Computed values

When a surface Al atom (bonded to 3 O, and to Ru of the adsorbate; 0.5 Å above the adsorbate-free surface's top heavy atom) beside intact adsorbed Ru(EtCp)2 on bare α-Al2O3(0001) (coverage 0.73 per nm²) is calculated with r2SCAN ΔSCF on r2SCAN+rVV10 geometries (remark: its lab check passed, but had no case like this), the aluminum 2p3/2 core-electron binding energy shift (ΔCEBE) from the same level in the substrate is -0.41 eV, the initial-state term of ΔEB(Al 2p3/2) relative to the substrate line is -0.21 eV and the final-state relaxation term in BE(Al 2p3/2) − BE(substrate Al 2p3/2) is -0.20 eV. When a surface Al atom (bonded to 6 Ru and 2 Al, and to N and Si of the adsorbate; 0.2 Å above the adsorbate-free surface's top heavy atom) beside reacted SiH2(NMe2)2 (split into C4H12N2Si (on Al and Ru) and 2 × H (on Ru)) on bare RuAl(110) surface (areal coverage of 1.00 per square nanometer) is calculated with PBEsol ΔSCF on r2SCAN+rVV10 geometries (remark: its lab check passed, but had no case like this; other products may be lower), the aluminum 2p3/2 core-electron binding energy shift (ΔCEBE) from the same level in the substrate is 0.62 eV. We ran PBEsol ΔSCF on r2SCAN+rVV10 geometries on a surface Al atom (bonded to 3 N, and to P of the adsorbate; level with the adsorbate-free surface's top heavy atom) beside intact adsorbed PH3 on bare AlN(10-10) surface (areal coverage of 1.08 per square nanometer) (remark: its lab check passed, but had no case like this) and found that its aluminum 2p3/2 core-electron binding energy shift (ΔCEBE) from the same level in the substrate is 0.39 eV. We ran r2SCAN ΔSCF on r2SCAN+rVV10 geometries on an Al atom (in C5H13AlO; bonded to O and 2 C, and to Si of the surface) of reacted AlMe2(OiPr) (inserted into a surface Si-Si bond) on dimerized Si(100) (2×1) with a monolayer of H, one on each dimer atom (areal coverage of 0.85 per square nanometer) (remark: not checked against measurements; other products may be lower) and found that its Al 2p3/2 core-level shift relative to Al bonded to O and 2 C in gas-phase AlMe2(OiPr) is -2.03 eV, its initial-state part of the Al 2p3/2 shift (relative to Al bonded to O and 2 C in gaseous AlMe2(OiPr)) is 0.09 eV and its final-state (screening) part of the Al 2p3/2 shift (relative to Al bonded to O and 2 C in gaseous AlMe2(OiPr)) is -2.12 eV. When a surface Al atom (bonded to 6 Ni and 4 Al, and to Br of the adsorbate; 0.1 Å above the adsorbate-free surface's top heavy atom; one of 4 alike) beside intact adsorbed TiBr4 on bare NiAl(110) (coverage 1.08 per nm²) is calculated with RPBE ΔSCF on r2SCAN+rVV10 geometries (remark: its lab check passed, but had no case like this), the aluminum 2p3/2 core-electron binding energy shift (ΔCEBE) from the same level in the substrate is 0.33 eV. When an Al atom (bonded to C and 2 Cl, and to N of the surface) of intact adsorbed AlMeCl2 on (0001) face of beta-Si3N4 bearing 6.0 NH2 and 6.0 NH species per square nanometre (areal coverage of 0.67 per square nanometer) is calculated with PBEsol ΔSCF on r2SCAN+rVV10 geometries (remark: not checked against measurements), the core-level Al 2p3/2 binding-energy shift (relative to Al bonded to C and 2 Cl in gaseous AlMeCl2) is -3.56 eV. When an Al atom (in C2H6Al; bonded to 2 C, and to O of the surface) of the adsorbed product of the step O-SiMe3* + Al2Me6 → O-Al2Me5* + SiMe4 (earlier: SiMe3(NMe2) binds at O-H and loses NMe2 as HNMe2) on α-cristobalite SiO2(101) with 4.9 Q³ silanols/nm² (areal coverage of 0.61 per square nanometer) is calculated with HSE06 ΔSCF on r2SCAN+rVV10 geometries (remark: not checked against measurements; the product may have lower forms), the core-level Al 2p3/2 binding-energy shift (relative to Al bonded to 4 C in gaseous Al2Me6) is -0.03 eV. We ran r2SCAN ΔSCF on r2SCAN+rVV10 geometries on an Al atom (bonded to 3 Cl, and to O of the surface) of intact adsorbed AlCl3 on Ru(0001) surface with a 1/4 ML p(2×2) oxygen adlayer in hcp hollow sites (areal coverage of 0.99 per square nanometer) (remark: not checked against measurements) and found that its shift in Al 2p3/2 core ionisation energy (binding energy plus adsorbate-free surface work function) relative to aluminum attached to 3 Cl in AlCl3 gas is -3.01 eV, its initial-state (IS) shift of the Al 2p3/2 core-electron binding energy from that of Al attached to 3 Cl in gaseous AlCl3, corrected by adding the adsorbate-free surface's work function is -0.96 eV and its Al 2p3/2 binding-energy shift due to final-state effects, relative to aluminum bonded to 3 chlorine atoms in gaseous AlCl3, after adding the work function of the surface without adsorbates is -2.05 eV.